Simulation summary

## ErMo3 (Pmc21)
r2SCAN meta-GGA results
remark: 4f moments left out
largest atomic moment: 0.18 μB
magnetisation: 0.01 T
size of the spin polarisation at Fermi level: 1 %
lead of parallel spins over the best other order: -12 meV per magnetic atom

## Y6Fe3Ni(011) surface (Amm2, No. 38)
r2SCAN meta-GGA results
surface energy: 1.08 J/m²

## PrMn2Si2 (I4/mmm, No. 139)
r2SCAN meta-GGA results
density: 5.65 g/cm³
energy above competing phases: -82 meV/atom
states at Fermi level: 0.61 per eV per atom
experiment: density = 5.94 g/cm³ (ThCr2Si2 type, powder, 293 K, from lattice constants, neutron diffraction)

## BeSnN2 (Pna2_1, No. 33)
r2SCAN+rVV10 results
volume: 10.9 Å³ per atom

## Mg3Zn2O5 (C2/m, No. 12)
r2SCAN meta-GGA results
calculated band gap: 3.16 eV

## Ag2AlSn3Ge3 (P6_3/mmc, No. 194)
r2SCAN meta-GGA results
volume: 22.7 Å³ per atom

## IrPtSnSiSb (P2_1, No. 4)
r2SCAN+rVV10 results
formation energy: -0.50 eV per atom

## C54 TiGe2 (Fddd, No. 70)
r2SCAN meta-GGA results
density: 6.76 g/cm³
cohesive energy: 4.54 eV/atom
states at Fermi level: 0.33 per eV per atom
experiment: density = 6.69 g/cm³ (TiSi2 type, X-ray)

## AlWO5 (P-421m)
r2SCAN+rVV10 results
largest atomic moment: 0.54 μB
magnetisation: 0.00 T
size of the spin polarisation at Fermi level: 0.00 %
lead of parallel spins over the best other order: -8 meV per magnetic atom

## Li2AuBi (Pnma)
r2SCAN+D4 results
formation energy: -0.49 eV per atom

## TiGeMoO6 (Pna2_1, No. 33)
r2SCAN+U results
calculated least direct gap: 1.70 eV

## Mg2HgO3 (P-3m1, No. 164)
r2SCAN+rVV10 results
density: 6.96 g/cm³
energy above competing phases: 197 meV/atom
cohesive energy: 4.12 eV/atom